Calculations on an unsupported (101) slab of rutile GeO₂ (space group P42/mnm) containing 6 cation layers (2×1 cell, with 1 × (O replaced by 2 Cl) on each face per 46 Å² cell) with one-shot HSE06 on r2SCAN+rVV10 orbitals and geometries (remark: not checked against measurements) yield a specific surface energy (mean of both faces, relative to the crystal and free HCl and H2O at 0 K) of 1.17 J/m^2, a ΔE vs. bulk rutile (P42/mnm) and free HCl, H₂O, 0 K of 282.3 meV per cation, a substitution energy per O replaced with 2 Cl, relative to the clean slab, with HCl as reactant and H₂O as by-product (negative if exothermic) of -1.244 eV and a shift in bulk-based ionization potential from the bare-slab value (averaged over both surfaces) of 0.55 eV.

With r2SCAN+rVV10, we obtain for an orthorhombic (Pca2_1) Hf₀.₅Zr₀.₅O₂(001) ferroelectric capacitor with O-terminated RuO₂(100) electrodes at zero bias (10 cation planes thick, ordered alloy, rutile RuO2 strained to fit the film, abrupt single-domain model, polarization counted from cubic fluorite, at the interface that the polarization points away from) (remark: not checked against measurements; the film reconstructed here) an area-normalised count of contacts from film oxygen to electrode ruthenium of 7.6 per nm², a length of the shortest contact between oxygen in the film and ruthenium in the electrode of 1.82 angstrom, an average contact length d_avg from oxygen in the film to ruthenium in the electrode of 1.91 angstrom, an area-normalised count of contacts from film hafnium to electrode oxygen of 6.3 per nm², a length of the shortest contact between hafnium in the film and oxygen in the electrode of 2.12 angstrom and an average contact length d_avg from hafnium in the film to oxygen in the electrode of 2.35 angstrom.

Calculations on S-doped BAs (F-43m, 6.25% of As sites substituted, 2.3×10²¹ cm⁻³) (periodic array of neutral dopants, at the undoped r2SCAN lattice, no spin-orbit coupling) with DFT-r2SCAN (remark: the same calculation in HSE06 missed its lab check) yield a theoretical Eg(doped) − Eg(undoped), taken between host-like band edges of 0.003 eV.

Calculations on a slab model of the monoclinic ZrO₂ (111) surface (P21/c, free-standing, 6 cation layers) (bare, doped with 1 Ge for Zr per 49 Å² cell, dopants in the middle layers) with one-shot HSE06 on r2SCAN+rVV10 orbitals and geometries (remark: not checked against measurements) yield a solution energy (rutile GeO₂ consumed, monoclinic ZrO₂ formed) of 1.129 eV per Ge.

Calculations on the etch step (*O)3Si(CH3) + HCl(g) → (*O)2SiCl(CH3) + *OH (HCl breaking the Si-O back bond) on α-cristobalite SiO₂(101) with a surface Si-CH₃ density of 4.9 nm⁻² (1.63 nm² cell) with transition-state theory on rev-vdW-DF2//r2SCAN+rVV10 (remark: r2SCAN+rVV10 missed its lab check on barriers) yield a log₁₀ of the barrier-crossing rate (s⁻¹ per free site) from the gas phase at 25 °C and 1 Torr of -20.1, a log₁₀ of the barrier-crossing rate (s⁻¹ per free site) from the gas phase at 250 °C and 1 Torr of -10.5, a log₁₀ of the barrier-crossing rate (s⁻¹ per free site) from the gas phase at 600 °C and 1 Torr of -5.3, a log₁₀ of the surface reaction rate constant k (s⁻¹) from the adsorbed state at 25 °C of -15.3, a log₁₀ of the surface reaction rate constant k (s⁻¹) from the adsorbed state at 250 °C of -3.7 and a log₁₀ of the surface reaction rate constant k (s⁻¹) from the adsorbed state at 600 °C of 2.4.

Calculations on the Li_Ga-N_O complex in monoclinic gallia (charge +1, spin 1, on the Ga site with 4 O at a mean 1.84 Å and the O site with 3 Ga at a mean 1.91 Å, about C1 symmetry, nucleus: O with 1 N at 1.27 Å, 1 Li at 1.92 Å and 1 Ga at 1.99 Å, 1.27 Å from the atom with the most spin) with DFT-HSE06 yield an isotropic ¹⁷O hyperfine constant A_iso of -23.5 MHz, an anisotropic ¹⁷O hyperfine coupling constant b (A∥ = a + 2b) of 18.3 MHz, an electric quadrupole interaction constant eQV_zz/h of O-17 of -9.11 MHz, a η of 0.37, a net spin within the atom's Voronoi cell of 0.398 electrons and a net s-electron spin within the atom's projector augmented-wave sphere of 0.007 electrons.

Calculations on a Si atom (in C8H20N2Si; bonded to 2 N, and to O and 2 Ru of the surface) of reacted SiH2(NEt2)2 (split into C8H20N2Si (on O and Ru) and 2 × H (on Ru)) on (2×2)-O_hcp/Ru(0001) at θ_O = 0.25 (coverage 0.57 per nm²) with PBEsol ΔSCF on r2SCAN+rVV10 geometries (remark: not checked against measurements; other products may be lower) yield a core-level Si 2p3/2 binding-energy shift (relative to Si bonded to 2 H and 2 N in gaseous SiH2(NEt2)2, after adding the adsorbate-free surface's work function) of -0.03 eV.

With r2SCAN on r2SCAN+rVV10 geometries, we obtain for a C atom (bonded to 2 O and C, and to O of the surface) of intact adsorbed EtCOOH on pristine (1̄11) facet of m-ZrO₂ (coverage 0.75 per nm²) (remark: at best metastable, as a reacted form is lower; a bond of the surface opens) a ground-state Bader charge of C of 1.57 e, a Bader charge of C with the core hole (hole charge included) of 0.45 e and an adsorbate Bader electron gain in the core-hole state (overstates charge transfer) of 0.71.

With DD-r2SCAN + one-dimensional multiphonon theory with HSE06 coupling, we obtain for the B_Si-v_N complex in beta-silicon nitride (P6₃/m) (on the N site with 3 Si neighbours at a mean 1.73 Å, net spin 1 μB at charge -1 and 0 μB at charge -2) (remark: one charge is never the lowest (negative U); the pair isn't bound at some charges; one vibration describes it poorly; such values missed their lab check badly, and real capture can be far faster) a direct multiphonon-emission cross section for conduction-band electron capture at room temperature, q = -1 of 8.3e-17 cm².

With RPBE//r2SCAN+rVV10, we obtain for the reaction OH* + MeSO3H → O3SMe* + H2O (surface group's replacement) on anatase TiO₂(001) surface hydroxylated with 4.7 singly coordinated (terminal) OH per nm² (1.28 nm² cell) (remark: not checked against measurements; a higher saddle may lie on the way; the saddle covers only a later part of the step; the saddle covers only part of the step) a reverse activation energy from the adsorbed products of -0.06 eV.

With ωB97M-V//ωB97X-D3(BJ), we obtain for the vapor-phase conversion of Sn(CH₃)₂Cl₂ and Al(CH₃)₃ into Sn(CH₃)₃Cl and Al(CH₃)₂Cl by exchange of ligands (remark: not checked against measurements) a 298 K reaction enthalpy of -62.0 kJ mol⁻¹, a molar Gibbs energy change on reaction at 100 °C and a pressure of 1 bar of -62.9 kJ mol⁻¹, a molar Gibbs energy change on reaction at 200 °C and a pressure of 1 bar of -63.3 kJ mol⁻¹, a molar Gibbs energy change on reaction at 300 °C and a pressure of 1 bar of -63.7 kJ mol⁻¹ and a molar Gibbs energy change on reaction at 400 °C and a pressure of 1 bar of -64.1 kJ mol⁻¹.

Calculations on W(CO)6 adsorbed on Si(100)-(2×1), with one F on each dimer atom (coverage 0.85 per nm², intact) with r2SCAN+rVV10 yield an adsorbate charge state from Bader charge analysis (net charge, electron gain negative) of 0.01 e and an adsorption-induced change in vacuum level, ΔE_vac of -0.36 eV.

With PBEsol on HSE06 geometries, we obtain for B on Si's site next to F on O's site in Si2N2O (Cmc21) (charge -1, spin 1/2, about C1 symmetry) (remark: this charge is never the stable one) a sum of B atomic spin populations of 0.03 electrons, a sum of F atomic spin populations of 0.12 electrons, a sum of N atomic spin populations of 0.23 electrons, a sum of O atomic spin populations of 0.05 electrons and a sum of Si atomic spin populations of 0.57 electrons.

With r2SCAN+rVV10, we obtain for a surface Mo atom (bonded to 2 O and 10 Mo, and to N of the adsorbate; 1.0 Å below the adsorbate-free surface's top heavy atom) beside the adsorbed product of the step SiH3(NiPr2) → SiH3* + NiPr2* on O(2×1)/Mo(110) with threefold-hollow adsorption at θ_O = 0.5 (coverage 0.89 per nm²) (remark: the product may have lower forms) a minimum Mo–O bond length of 2.04 angstrom, a longest Mo–O bond of 2.08 angstrom, a d_min(Mo–Mo) of 2.54 angstrom, a largest bond length d(Mo–Mo) of 3.30 angstrom and an interatomic distance of the Mo-N bond (substrate to adsorbate) of 2.28 angstrom.

Calculations on gaseous Ge(allyl)Cl3 (name: (allyl)trichlorogermane) with binary-encounter-Bethe (BEB) theory on G0W0 levels//ωB97X-D3(BJ) (remark: not checked against measurements) yield a total electron impact ionisation cross-section at 100 eV of 20.0 Å², a total electron impact ionisation cross-section at 200 eV of 15.4 Å², a total electron impact ionisation cross-section at 500 eV of 8.81 Å² and a total electron impact ionisation cross-section at 1000 eV of 5.28 Å².

With r2SCAN+rVV10, we obtain for the band of the bend of OH bonded to two Hf (the highest in wavenumber of 3 such; one mode per cell) at the reacting site after the step N-H* + HfCl4 → N-HfCl3* + HCl on aminated m-HfO₂(001) (bridging NH₂: 3.8 nm⁻², bridging OH: 3.8 nm⁻²) (1.1 nm² cell) (remark: such values missed their lab check in r2SCAN+rVV10; the product may have lower forms) a band position (harmonic approximation) of 1271 cm⁻¹ and a vibrational wavenumber in the harmonic approximation with hydrogen exchanged for deuterium of 917 cm⁻¹.

With r2SCAN molecular dynamics, we obtain for one impact of a neutral 15 eV Ar atom on bare Si₀.₅Ge₀.₅(100)-p(2×2) with asymmetric dimers (incident along the normal, aimed at a point 0.1 Å from the highest Si atom, on a line that passes 0.10 Å from Si 0.9 Å below the top and 1.97 Å from Ge 3.1 Å below the top, slab at 0 K, depths below the host's highest atom, negative above it) (remark: one trajectory, not a mean) an Ek(projectile) at t = 1.3 fs of 15.02 eV, an Ek(projectile) at t = 8.9 fs of 14.94 eV, an Ek(projectile) at t = 16.6 fs of 14.43 eV, an Ek(projectile) at t = 24.6 fs of 12.39 eV, an Ek(projectile) at t = 34.1 fs of 3.90 eV and an Ek(projectile) at t = 36.2 fs of 2.39 eV.

Calculations on gaseous SnCl2(thf) (name: dichloro(tetrahydrofuran)tin) with G0W0@ωB97X-D3(BJ)//ωB97X-D3(BJ) (remark: not checked against measurements) yield an EB of occupied level 8 (numbered from the HOMO, degenerate levels grouped) of 13.0 eV, an EB of occupied level 9 (numbered from the HOMO, degenerate levels grouped) of 13.0 eV, an EB of occupied level 10 (numbered from the HOMO, degenerate levels grouped) of 13.5 eV, an EB of occupied level 11 (numbered from the HOMO, degenerate levels grouped) of 13.5 eV, an EB of occupied level 12 (numbered from the HOMO, degenerate levels grouped) of 14.8 eV and an EB of occupied level 13 (numbered from the HOMO, degenerate levels grouped) of 15.3 eV.

With DFT-HSE06, we obtain for NO_S in free-standing monolayer 1T-SnS₂ (remark: such values missed their lab check) an acceptor ionization energy (0/-) of 1.76 eV, a (0/-) CTL below the CBM of 0.76 eV and a (0/-1) charge transition level relative to the vacuum level of -5.68 eV.

Calculations on the band of the bend of OH bonded to Al (the lower in wavenumber of 2 such; one mode per cell) at the reacting site after the step O-H* + MoO2Cl2 → O-MoO2Cl* + HCl on AlN(101̄0) with all Al on-top sites singly occupied by OH and all N on-top sites by H (0.9 nm² cell) with DFT-PBEsol (remark: the product may have lower forms) yield a band position (harmonic approximation) of 683 cm⁻¹.

With transition-state theory on RPBE, we obtain for a single Zr adatom at an A step (with a square microfacet) of Ni(111) (remark: the same calculation in r2SCAN+rVV10 missed its lab check on barriers; the prefactor is assumed, and may be tenfold off) an interlayer mass-transport rate per path, exchange mechanism, downward, at 25 °C of 8.8e+09 s⁻¹, an interlayer mass-transport rate per path, exchange mechanism, downward, at 100 °C of 2.7e+10 s⁻¹ and an interlayer mass-transport rate per path, exchange mechanism, downward, at 250 °C of 9.3e+10 s⁻¹.

Calculations on the reaction Ga(N2H4)* + 3 F* → Ga vacancy + GaF3(N2H4)(g) at a top Ga atom (originally bonded to 5 F) on GaF3(01-12) at its fivefold site (2.01 nm² cell) with rev-vdW-DF2//r2SCAN+rVV10 (remark: not checked against measurements) yield an energy required for desorption of the etch product of 4.53 eV.

With rev-vdW-DF2, we obtain for the reaction cyclo[C(CF3)CHC(CF3)OSiO]* → SiOC(CF3)(CHC(CF3)(O))* on Cu(111) (remark: this method missed its lab check; only an estimate, as no saddle converged; the top lies below the separated reactants or products) an activation energy from the adsorbed reactant of 0.84 eV.

Calculations on interstitial Ir in α-Al2O3 (R-3c) (charge 0, spin 1/2, about C1 symmetry, nucleus: O with 3 Al at 1.84 to 1.88 Å and 1 Ir at 2.01 Å, 2.01 Å from the atom with the most spin) with DFT-HSE06 (remark: this charge is never the stable one) yield an integrated p spin density inside the atomic PAW sphere of 0.042 electrons.

Calculations on the Mn_Ga-Fᵢ complex in wurtzite gallium(III) nitride (charge -1, spin 2, about Cs symmetry, nucleus: Ga with 4 N at 1.94 to 1.96 Å, 3.2 Å from the atom with the most spin) with r2SCAN on HSE06 geometries (remark: the isotropic part lacks core polarization; in a test radical the isotropic part was over 25% off the all-electron value) yield a ⁶⁹Ga isotropic hyperfine coupling of 20.6 MHz and a b(⁶⁹Ga) (axial hf term, A∥ = a + 2b) of 1.23 MHz.

Calculations on the reaction Al(CH3CH(CH2)CH3)3Cl* → Al(CH3CH(CH2)CH3)2Cl* + CH3CH(CH2)CH3* on Al/Cu-terminated η2-CuAl(001) (axes b < c < a) with rev-vdW-DF2 yield a dTS(Al-C), breaking bond of 2.29 angstrom, a magnitude of the imaginary vibrational wavenumber at the saddle point, slab kept rigid of 376 cm⁻¹, a net charge on the adsorbate at the saddle point (Bader partitioning) of -0.93 e and a zero-point energy correction to the forward activation energy of -0.01 eV.

With r2SCAN-D4/SMD//B3LYP-D4, we obtain for the aqueous cleavage of the Sn-O bond of Sn(OH)3-OSn(OH)3 (a cluster model of SnO2) by HF2⁻ (6 further explicit waters, etchant at 1 mol/L, an alternative to the lowest path found, a path on which the metal first binds the new group) (remark: this method missed its lab check; the metal has fewer neighbors than in many solids, so may react far more easily than its film; the metal may hold too few waters; ωB97M-V's barriers on metals are below measured ones; forms with a further bridge, which can be much lower, were left out) an effective activation Gibbs energy at 25 °C (maximum rise above the lowest preceding minimum, reactants included) of 66.8 kJ mol⁻¹.

With DFT-r2SCAN, we obtain for vacancy-assisted Ag migration in hexagonal molybdenum monocarbide (P6̄m2) (on Mo's site, paired with a vacancy of Mo) (remark: this method missed its lab check) an activation energy for diffusion with a frozen-in vacancy concentration of 2.43 eV.

Calculations on the TS of H₃O⁺-assisted aqueous acid hydrolysis of the Sn–O bond in the Sn(OH)₃–OSn(OH)₃ cluster model of SnO₂ (2 further explicit waters, etchant at 1 mol/L, hydrolysis; at this point: Sn-O breaks) with B3LYP-D4/C-PCM yield an imaginary frequency magnitude of 50 cm⁻¹.

Calculations on the vapor-phase conversion of SiHCl₃ and GeH₃ into SiHCl₂ and GeH₃Cl by an abstraction mechanism with transition-state theory with Eckart tunneling on PW6B95-D3(BJ)//ωB97X-D3(BJ) yield a log₁₀ of the rate coefficient in cm³ molecule⁻¹ s⁻¹ at 100 °C in the high-pressure limit of -23.0, a log₁₀ of the rate coefficient in cm³ molecule⁻¹ s⁻¹ at 200 °C in the high-pressure limit of -20.8, a log₁₀ of the rate coefficient in cm³ molecule⁻¹ s⁻¹ at 300 °C in the high-pressure limit of -19.3 and a log₁₀ of the rate coefficient in cm³ molecule⁻¹ s⁻¹ at 400 °C in the high-pressure limit of -18.2.

With CCSD(T)//ωB97X-D3(BJ), we obtain for the gas-phase dissociative electron attachment e⁻ + PMe2(NEt2) → PMe(NEt2)⁻ + CH3 (remark: not checked against measurements) a thermodynamic energy threshold E_thr at 0 K of 2.34 eV.

Calculations on monoclinic (P21/c) ZrO₂ with Sc on 6.25% of cation sites and H on 3.12% of anion sites (stress-free, one quasi-random Zr30Sc2O62H2 cell) with r2SCAN+rVV10 yield an effective CN of Sc of 6.8, a mean bond length around Sc of 2.149 angstrom, an effective CN of Zr of 6.7, a mean bond length around Zr of 2.139 angstrom, an effective CN of O of 3.5 and a mean bond length around O of 2.140 angstrom.